Calculated properties

According to r²SCAN, the amorphous Mg₀.₉Zr₀.₁O₁.₁/4H-SiC interface (remark: a learned potential made the glass) has an insulator density of 3.234 g/cm³ and an insulator's optical permittivity of 3.061.

At the r²SCAN level, the amorphous Hf₀.₆B₀.₄O₁.₈/GaN interface (remark: a learned potential made the glass) shows an insulator density of 6.432 g/cm³ and an insulator's optical permittivity of 3.334.

According to r²SCAN, the amorphous Mg₀.₈Ga₀.₂O₁.₁/monolayer WSe₂ interface (remark: a learned potential made the glass; this method failed its lab check) has an insulator density of 3.383 g/cm³ and an insulator's optical permittivity of 2.985.

At the r²SCAN level, the amorphous Mg₀.₉Nb₀.₁O₁.₁₅/4H-SiC interface (remark: a learned potential made the glass) shows an insulator density of 3.254 g/cm³ and an insulator's optical permittivity of 3.134.

According to r²SCAN, amorphous Lu2O3 on In2AsP (remark: a learned potential made the glass; this method failed its lab check) has an insulator density of 9.266 g/cm³ and an insulator's optical permittivity of 3.665.

According to r²SCAN, the amorphous Zn₀.₈Y₀.₂O₁.₁/GaN interface (remark: a learned potential made the glass) has an insulator density of 5.317 g/cm³ and an insulator's optical permittivity of 4.023.

At the r²SCAN level, the amorphous Al₀.₆Nd₀.₄O₁.₀₉N₀.₂₇/GaN interface (remark: a learned potential made the glass) shows an insulator density of 4.773 g/cm³ and an insulator's optical permittivity of 3.656.

According to r²SCAN, the amorphous Ga₀.₉Al₀.₁O₁.₅/GaN interface (remark: a learned potential made the glass) has an insulator density of 4.741 g/cm³ and an insulator's optical permittivity of 3.278.

At the r²SCAN level, amorphous B1O0.6N0.6 on GaN (remark: a learned potential made the glass) shows an insulator density of 1.727 g/cm³ and an insulator's optical permittivity of 2.635.

At the r²SCAN level, the amorphous Hf₀.₆Si₀.₄O₂/GaP interface (remark: a learned potential made the glass; this method failed its lab check) shows an insulator density of 5.675 g/cm³ and an insulator's optical permittivity of 3.046.

At the r²SCAN level, amorphous Si0.7Mg0.3O1.7 on monolayer MoS2 (remark: a learned potential made the glass; this method failed its lab check) shows an insulator density of 2.365 g/cm³ and an insulator's optical permittivity of 2.247.

At the r²SCAN level, the amorphous DyInO₃/Si interface (remark: a learned potential made the glass; this method failed its lab check) shows an insulator density of 7.558 g/cm³ and an insulator's optical permittivity of 4.059.